First-principles data

compound & space group & theory & result \\
\hline
ordered Li3Mg3Ga0.5Al0.5P4 & I-4m2, No. 119 & r²SCANh & net magnetic moment μ 0.00 μ_B/atom \\
Na3Cd4VS8 & P-4, No. 81 & r²SCAN+rVV10 & ΔEf -0.92 eV per atom \\